First-principles data

transition state for diffusion of O into the Al-terminated θ-CuAl2(001) surface, the most weakly bound atom of an adsorbed layer of 9.6 O atoms/nm² (7 per cell), with the others left on the surface, between its most stable site on the surface and that up to 2.15 Å deep by rev-vdW-DF2 (remark: the layer reconstructs the surface, and other reconstructions may be lower; a whole plane shifted sideways, so it may depend on the slab's size) -> magnitude of the largest host-atom displacement from all O in the simulation cell 1.43 angstrom, lattice distortion energy of the host per cell, induced by all O atoms together 2.62 eV
transition-state structure for C diffusing into NiSi2(111) (Si termination), 2.0 C atoms/nm², between its most stable site up to 2.58 Å deep and that 2.58 to 5.16 Å deep by rev-vdW-DF2 -> maximum displacement of the host atoms 0.54 angstrom, strain energy in the host matrix 1.99 eV
saddle-point configuration for an inward O hop at the Ir(111) surface, the most weakly bound atom of an adsorbed layer of 10.3 O atoms/nm² (6 per cell), with the others left on the surface, between its most stable site on the surface and that up to 2.15 Å deep by rev-vdW-DF2 (remark: the saddle leads to a state with a displaced host atom) -> magnitude of the largest host-atom displacement from all O in the simulation cell 1.55 angstrom, lattice distortion energy of the host per cell, induced by all O atoms together 3.75 eV
transition state for diffusion of F into the Si-terminated C54-TiSi2(111) surface, axes a < b < c, the most weakly bound atom of an adsorbed layer of 10.3 F atoms/nm² (7 per cell), with the others left on the surface, between its most stable site up to 2.15 Å deep and that 2.15 to 4.3 Å deep by rev-vdW-DF2 (remark: the clean surface is partly reconstructed; the layer reconstructs the surface, and other reconstructions may be lower; the saddle leads to a state with a displaced host atom) -> magnitude of the largest host-atom displacement from all F in the simulation cell 1.92 angstrom, lattice distortion energy of the host per cell, induced by all F atoms together 4.69 eV
adsorbed H atom on CoSi2(110) with mixed Co–Si termination, 1.2 H atoms/nm², most stable site by rev-vdW-DF2 -> maximum displacement of the host atoms 0.15 angstrom, strain energy in the host matrix 0.08 eV
saddle-point configuration for an inward H hop at the Rh(100) surface, 1.7 H atoms/nm², between its most stable site on the surface and that up to 2.15 Å deep by rev-vdW-DF2 -> maximum displacement of the host atoms 0.34 angstrom, strain energy in the host matrix 0.46 eV